DFT results

## TaSr2N3 [C2/c, No. 15]
r²SCAN results
compression modulus: 76 GPa

## Hg2GeSe4 [I-4]
r2SCAN+rVV10 results
largest principal value of the r2SCAN BTE lattice thermal conductivity tensor at 300 K: 1.19 W/(m·K)

## GeV3O9 [Cc]
HSE06 results
remark: without scattering by spins
lattice thermal conductivity κ_a at 300 K (Boltzmann transport, HSE06 hybrid functional): 2.19 W/(m·K)
lattice thermal conductivity along the b axis at 300 K from the Boltzmann transport equation with HSE06: 1.84 W/(m·K)
lattice thermal cond. κ_latt ∥ c (T = 300 K, HSE06, Boltzmann eq.): 1.95 W/(m·K)
average lattice thermal conductivity without isotope scattering at 300 K from the Boltzmann transport equation using HSE06: 2.06 W/(m·K)
HSE06 BTE lattice thermal conductivity κ_L in the best-conducting direction at 300 K: 2.39 W/(m·K)

## Y3Te4 [Pbam, No. 55]
the bands' velocities (r2SCAN, with PBEsol's spin-orbit correction) results
plasma energy ħω_p calculated with r2SCAN, including any SOC shift: 2.14 eV